Simulation summary

| formula | space group | case | method | result | measured |
|---|---|---|---|---|---|
| Ta$_{27}$CN$_{27}$ | Amm2 | no spin | r²SCAN | D$_{calc}$ 14.84 g/cm3; cohesive energy 7.55 eV atom⁻¹; N(E$_{F}$) 0.098 per eV per atom | - |
| Pt$_{2}$LaLi$_{3}$ | P6/mmm | - | r²SCAN | D$_{calc}$ 8.41 g/cm3; energy above the convex hull of competing phases 78 meV atom⁻¹; cohesive energy 3.98 eV atom⁻¹; N(E$_{F}$) 0.24 per eV per atom | - |
| Ga$_{2}$Cu$_{2}$La | I4/mmm | - | r2SCAN+rVV10 | D$_{calc}$ 7.41 g/cm3; energy above the convex hull of competing phases 17 meV atom⁻¹; cohesive energy 4.19 eV atom⁻¹; N(E$_{F}$) 0.54 per eV per atom | - |
| GaSe$_{2}$ | P-1 | - | r2SCAN+rVV10 | D$_{calc}$ 4.92 g/cm3; energy above the convex hull of competing phases 89 meV atom⁻¹; cohesive energy 3.30 eV atom⁻¹ | - |
| Zr24Al6C18F | P-62m | no spin | r²SCAN | D$_{calc}$ 5.84 g/cm3; cohesive energy 7.00 eV atom⁻¹; N(E$_{F}$) 0.202 per eV per atom | - |
| Na$_{4}$Ge$_{2}$Se$_{5}$ | P-1 | - | r2SCAN+rVV10 | D$_{calc}$ 3.88 g/cm3; energy above the convex hull of competing phases -33 meV atom⁻¹; cohesive energy 3.33 eV atom⁻¹ | Na4Ge2Se5 (monoclinic): density = 3.77 g/cm³ (X-ray density) |
| manganese ditelluride | Pnnm | - | r²SCAN | D$_{calc}$ 6.02 g/cm3; energy above the convex hull of competing phases 26 meV atom⁻¹; cohesive energy 2.97 eV atom⁻¹; N(E$_{F}$) 0.15 per eV per atom | MnTe2 (Pa-3): density = 6.15 g/cm³ (from lattice constant) |
| Zn$_{2}$ScGe | P4/mmm | - | r²SCAN | D$_{calc}$ 6.32 g/cm3; energy above the convex hull of competing phases 37 meV atom⁻¹; cohesive energy 3.15 eV atom⁻¹; N(E$_{F}$) 0.26 per eV per atom | - |
| NiZnGa | P4/nmm | - | r2SCAN+rVV10 | D$_{calc}$ 8.49 g/cm3; energy above the convex hull of competing phases 132 meV atom⁻¹; cohesive energy 3.41 eV atom⁻¹; N(E$_{F}$) 0.32 per eV per atom | - |
| Cr$_{5}$B$_{3}$ | I4/mcm | - | r²SCAN | D$_{calc}$ 6.73 g/cm3; energy above the convex hull of competing phases 39 meV atom⁻¹; cohesive energy 4.78 eV atom⁻¹; N(E$_{F}$) 0.70 per eV per atom | - |
| cubic calcium zirconium trioxide | - | - | r²SCAN | D$_{calc}$ 4.28 g/cm3; energy above the convex hull of competing phases 198 meV atom⁻¹; cohesive energy 6.66 eV atom⁻¹ | CaZrO3 (perovskite type, Pnma): density = 4.621 g/cm³ (X-ray cell volume) |
| Sr$_{4}$Ca$_{3}$Co$_{4}$SnP$_{8}$O$_{32}$ | P1 | - | r2SCAN+U | D$_{calc}$ 3.99 g/cm3; energy above the convex hull of competing phases 35 meV atom⁻¹ | - |
| Cd$_{3}$Cu$_{2}$P$_{10}$ | R3m | - | r2SCAN+rVV10 | D$_{calc}$ 4.49 g/cm3; energy above the convex hull of competing phases -8 meV atom⁻¹; cohesive energy 3.36 eV atom⁻¹ | - |
| UKO$_{3}$ | Pm-3m | - | r²SCAN | D$_{calc}$ 6.77 g/cm3; energy above the convex hull of competing phases -68 meV atom⁻¹; cohesive energy 6.17 eV atom⁻¹ | - |
| Mg8AlSb7F40 | P1 | - | r²SCAN | D$_{calc}$ 4.05 g/cm3; energy above the convex hull of competing phases 53 meV atom⁻¹; cohesive energy 4.36 eV atom⁻¹ | - |
| Co$_{3}$Mn$_{2}$Th | P6/mmm | - | r²SCAN | D$_{calc}$ 9.46 g/cm3; energy above the convex hull of competing phases 109 meV atom⁻¹; cohesive energy 4.50 eV atom⁻¹; N(E$_{F}$) 0.96 per eV per atom | - |
| NiWO4 | P21/c | - | r2SCAN+U+rVV10 | D$_{calc}$ 7.84 g/cm3; energy above the convex hull of competing phases 90 meV atom⁻¹ | - |
| GdGaO3 | Pnma | - | r²SCAN | D$_{calc}$ 8.14 g/cm3; energy above the convex hull of competing phases 24 meV atom⁻¹; cohesive energy 6.02 eV atom⁻¹ | - |
| ScSbSe | P4/nmm | - | r²SCAN | D$_{calc}$ 5.90 g/cm3; energy above the convex hull of competing phases 160 meV atom⁻¹; cohesive energy 4.21 eV atom⁻¹; N(E$_{F}$) 0.07 per eV per atom | - |
| RuSr | Pm-3m | no spin | r²SCAN | D$_{calc}$ 6.86 g/cm3; cohesive energy 3.11 eV atom⁻¹; N(E$_{F}$) 1.97 per eV per atom | - |
| Ni$_{9}$Hf$_{2}$Mg | P4/mmm | - | r²SCAN | D$_{calc}$ 10.24 g/cm3; energy above the convex hull of competing phases 38 meV atom⁻¹; cohesive energy 5.03 eV atom⁻¹; N(E$_{F}$) 0.39 per eV per atom | - |
| InAlO2 | R-3m | - | r²SCAN | D$_{calc}$ 6.16 g/cm3; energy above the convex hull of competing phases 66 meV atom⁻¹; cohesive energy 5.31 eV atom⁻¹; N(E$_{F}$) 0.00 per eV per atom | - |
| AsSeS$_{5}$ | P1 | - | r2SCAN+rVV10 | D$_{calc}$ 2.65 g/cm3; energy above the convex hull of competing phases 78 meV atom⁻¹; cohesive energy 3.00 eV atom⁻¹ | - |
| ordered Hg$_{0.125}$Cd$_{0.875}$Te | F-43m | - | r2SCAN+rVV10 | D$_{calc}$ 6.01 g/cm3; energy above the convex hull of competing phases 2 meV atom⁻¹; cohesive energy 2.33 eV atom⁻¹ | - |